Simulation summary

Task: estimate the HSE result for a substitutional yttrium impurity at the lanthanum site next to a substitutional germanium impurity at the lanthanum site in hexagonal La2O3 in P-3m1 (charge 0, spin 1/2, about Cs symmetry, nucleus: La with 7 O at 2.37 to 2.83 Å, 3.87 Å from the atom with the most spin, mean of 2 alike) (remark: this charge is never the stable one; the isotropic part lacks core polarization).
Answer: isotropic part of the ¹³⁹La hyperfine tensor 7.69 MHz and ¹³⁹La dipolar hyperfine term A_dip (A∥ = A_iso + 2A_dip) 1.14 MHz